HSE06 on r2SCAN geometries run on a-InGaZnO (In:Ga:Zn = 1:4:1), Zn atom (bonded to 4 O; 3.64 Å from the defect) at an O vacancy (charge 0; the missing O was bonded to 2 Ga and 1 Zn; nearest metals Ga at 1.5 Å, Ga at 1.6 Å, Zn at 2.2 Å, Zn at 3.6 Å and Zn at 3.6 Å) (remark: such values missed their lab check; a learned potential made the glass) finished: quadrupole coupling C_Q of ⁶⁷Zn = 42.1 MHz
HSE06 on r2SCAN geometries run on amorphous In-Ga-Zn oxide (In:Ga:Zn = 2:1:2), Zn atom (bonded to 5 O; 3.86 Å from the defect) at an O vacancy holding one H (charge -1; as H on metal; the missing O was bonded to 1 In, 1 Ga and 1 Zn; nearest metals Ga at 1.8 Å, Zn at 1.9 Å, Zn at 2.5 Å, In at 2.7 Å and Ga at 3.6 Å) (remark: such values missed their lab check; a learned potential made the glass; it may ionize in a larger cell; metals trap two of the electrons, and in HSE06 such forms are almost never as stable as charge +1; the sign means little, as η is near 1) finished: quadrupole coupling C_Q of ⁶⁷Zn = -9.0 MHz
HSE06 on r2SCAN geometries run on amorphous In-Ga-Zn oxide (In:Ga:Zn = 1:1:4), Zn atom (bonded to 4 O; 3.89 Å from the defect) at an O vacancy (charge 0; the missing O was bonded to 2 Ga and 2 Zn; nearest metals Ga at 1.5 Å, Ga at 1.6 Å, Zn at 2.5 Å, Zn at 2.8 Å and Zn at 3.3 Å) (remark: such values missed their lab check; a learned potential made the glass; includes a lasting rearrangement of the glass) finished: quadrupole coupling C_Q of ⁶⁷Zn = -11.7 MHz
HSE06 on r2SCAN geometries run on a-InGaZnO (In:Ga:Zn = 2:1:3), Zn atom (bonded to 4 O; to 5 O without the defect; 2.43 Å from the defect) at an O vacancy holding one H (charge -1; as H on metal; the missing O was bonded to 1 In and 3 Zn; nearest metals Zn at 2.0 Å, Zn at 2.2 Å, In at 2.2 Å, Zn at 2.4 Å and Zn at 3.2 Å) (remark: such values missed their lab check; a learned potential made the glass; it may ionize in a larger cell; metals trap two of the electrons, and in HSE06 such forms are almost never as stable as charge +1) finished: quadrupole coupling C_Q of ⁶⁷Zn = 44.6 MHz
HSE06 on r2SCAN geometries run on amorphous Ga-Zn oxide (Ga:Zn = 1:1), Zn atom (neighbours O at 2.02, 2.02 and 2.08 Å; H at 1.58 Å; nearest metal Ga at 2.84 Å; 1.58 Å from the defect) at interstitial H (charge -1; as H on metal; nearest metals Zn at 1.6 Å, Zn at 1.8 Å, Ga at 3.1 Å, Ga at 3.2 Å and Zn at 3.3 Å) (remark: such values missed their lab check; a learned potential made the glass; usually not the lowest form at this charge) finished: quadrupole coupling C_Q of ⁶⁷Zn = 35.7 MHz, field-gradient asymmetry η = 0.54
DFT (r2SCAN) run on amorphous indium-zinc oxide (1:5 In:Zn), Zn atom (bonded to 4 O; 2.50 Å from the defect) at an O vacancy (charge +2; the missing O was bonded to 1 In and 3 Zn; nearest metals Zn at 2.2 Å, In at 2.3 Å, Zn at 2.3 Å, Zn at 2.5 Å and Zn at 3.3 Å) (remark: such values missed their lab check; a learned potential made the glass; the sign means little, as η is near 1) finished: quadrupole coupling C_Q of ⁶⁷Zn = 16.0 MHz, field-gradient asymmetry η = 0.97
LAK on r2SCAN geometries run on amorphous gallium-zinc oxide (1:5 Ga:Zn), Zn atom (bonded to 5 O at 1.98 to 2.30 Å), non-defective cell, melt-quench realization 3 (remark: such values missed their lab check; a learned potential made the glass; the sign means little, as η is near 1) finished: quadrupole coupling C_Q of ⁶⁷Zn = -12.8 MHz
DFT (r2SCAN) run on amorphous indium-zinc oxide (1:2 In:Zn), Zn atom (bonded to 5 O; 3.02 Å from the defect) at interstitial H (charge -1; as a hydroxyl; nearest metals Zn at 2.5 Å, Zn at 2.6 Å, Zn at 2.6 Å, In at 2.7 Å and In at 2.7 Å) (remark: such values missed their lab check; a learned potential made the glass; it may ionize in a larger cell; metals trap two of the electrons, and in HSE06 such forms are almost never as stable as charge +1; includes a lasting rearrangement of the glass) finished: quadrupole coupling C_Q of ⁶⁷Zn = 12.1 MHz, field-gradient asymmetry η = 0.62
LAK on r2SCAN geometries run on amorphous In-Ga-Zn oxide (In:Ga:Zn = 1:3:6), Zn atom (bonded to 4 O at 1.94 to 2.03 Å), defect-free, quenched sample 5 (remark: such values missed their lab check; a learned potential made the glass) finished: quadrupole coupling C_Q of ⁶⁷Zn = -21.6 MHz
HSE06 on r2SCAN geometries run on amorphous gallium-zinc oxide (2:1 Ga:Zn), Zn atom (neighbours O at 1.95, 1.99, 2.01 and 2.02 Å; nearest metal Zn at 2.94 Å; 2.43 Å from the defect) at interstitial H (charge +1; as a hydroxyl; nearest metals Ga at 2.4 Å, Zn at 2.4 Å, Ga at 2.6 Å, Ga at 3.1 Å and Ga at 3.3 Å) (remark: such values missed their lab check; a learned potential made the glass) finished: quadrupole coupling C_Q of ⁶⁷Zn = 34.8 MHz, field-gradient asymmetry η = 0.29
HSE06 on r2SCAN geometries run on amorphous Ga-Zn oxide (Ga:Zn = 1:2), Zn atom (with a share of the trapped electrons; neighbours O at 1.88 and 1.99 Å; nearest metal Zn at 2.40 Å; 1.77 Å from the defect) at an O vacancy holding one H (charge -1; as H on metal; the missing O was bonded to 1 Ga and 3 Zn; nearest metals Zn at 1.8 Å, Zn at 1.9 Å, Zn at 1.9 Å, Ga at 2.3 Å and Zn at 3.2 Å) (remark: such values missed their lab check; a learned potential made the glass; metals trap two of the electrons, and in HSE06 such forms are almost never as stable as charge +1) finished: quadrupole coupling C_Q of ⁶⁷Zn = 40.2 MHz, field-gradient asymmetry η = 0.37
DFT (r2SCAN) run on amorphous In-Zn oxide (In:Zn = 2:1), Zn atom (bonded to 4 O; 2.41 Å from the defect) at interstitial H (charge +1; as a hydroxyl; nearest metals Zn at 2.4 Å, In at 2.5 Å, In at 2.6 Å, In at 2.7 Å and Zn at 2.8 Å) (remark: such values missed their lab check; a learned potential made the glass) finished: quadrupole coupling C_Q of ⁶⁷Zn = 21.0 MHz, field-gradient asymmetry η = 0.39
DFT (r2SCAN) run on amorphous indium-zinc oxide (5:1 In:Zn), Zn atom (bonded to 5 O; 3.78 Å from the defect) at an O vacancy (charge +2; the missing O was bonded to 2 In and 1 Zn; nearest metals Zn at 2.3 Å, In at 2.3 Å, In at 2.5 Å, Zn at 3.0 Å and Zn at 3.1 Å) (remark: such values missed their lab check; a learned potential made the glass) finished: quadrupole coupling C_Q of ⁶⁷Zn = 20.2 MHz, field-gradient asymmetry η = 0.79
HSE06 on r2SCAN geometries run on amorphous In-Ga-Zn oxide (In:Ga:Zn = 5:1:6), Zn atom (bonded to 4 O; 3.08 Å from the defect) at an O vacancy holding two H (charge +2; as one H on metal and a hydroxyl; the missing O was bonded to 1 In and 2 Zn; nearest metals Zn at 1.9 Å, Zn at 2.0 Å, In at 2.2 Å, Zn at 2.7 Å and Zn at 3.1 Å) (remark: such values missed their lab check; a learned potential made the glass) finished: quadrupole coupling C_Q of ⁶⁷Zn = 22.8 MHz
DFT (r2SCAN) run on amorphous indium-zinc oxide (1:3 In:Zn), Zn atom (bonded to 4 O; 3.12 Å from the defect) at an O vacancy holding one H (charge -1; as H on metal; the missing O was bonded to 1 In and 3 Zn; nearest metals Zn at 1.5 Å, Zn at 1.9 Å, In at 2.2 Å, Zn at 2.7 Å and Zn at 2.9 Å) (remark: such values missed their lab check; a learned potential made the glass; it may ionize in a larger cell; metals trap two of the electrons, and in HSE06 such forms are almost never as stable as charge +1) finished: quadrupole coupling C_Q of ⁶⁷Zn = -15.6 MHz, field-gradient asymmetry η = 0.84
HSE06 on r2SCAN geometries run on InGaZnO4 in a low-density amorphous state at 5.53 g/cm³, Zn atom (neighbours O at 1.87, 1.94, 2.09 and 2.10 Å; nearest metal Zn at 2.85 Å; 2.52 Å from the defect) at interstitial H (charge +1; as a hydroxyl; nearest metals Ga at 2.3 Å, Zn at 2.4 Å, Zn at 2.5 Å, Zn at 2.5 Å and Ga at 2.9 Å) (remark: such values missed their lab check; a learned potential made the glass) finished: quadrupole coupling C_Q of ⁶⁷Zn = -37.5 MHz, field-gradient asymmetry η = 0.38